Calculated properties

Sc4MnGa3 (R-3m, no. 166) was studied in r²SCAN, where its Sc 3d PDOS at EF (states/eV/Sc atom) equals 0.85, its Mn 3d PDOS at EF (states/eV/Mn atom) equals 0.95, its Ga 4s PDOS at EF (states/eV/Ga atom) equals 0.020 and its Ga 4p PDOS at EF (states/eV/Ga atom) equals 0.25. Rb4CoH6 (Im-3m, no. 229) was studied in r²SCAN, where its imaginary part of the interband dielectric function at 3 eV equals 0.09 and its imaginary part of the interband dielectric function at 5 eV equals 0.67. Within r²SCAN, Ce4CmO10 (I4/mmm, no. 139) is found to have an energy above the ground-state hull of 3 meV/atom, a cohesive energy Ec of 6.78 eV atom⁻¹, a mass per unit volume of 8.03 g/cm^3, a total moment μ_tot of 0.00 μB per formula unit and a spin-orbit-corrected formation energy per atom of -3.591 eV atom⁻¹. MoMnSb (F-43m, no. 216) was studied in r²SCAN, where its number of 4d electrons per molybdenum atom in filled states equals 5.3, its occupied Mo 4d band centre relative to EF equals -2.59 eV, its number of 3d electrons per manganese atom in filled states equals 6.1, its occupied Mn 3d band centre relative to EF equals -1.77 eV, its number of 5s electrons per antimony atom in filled states equals 1.4 and its occupied Sb 5s band centre relative to EF equals -10.68 eV.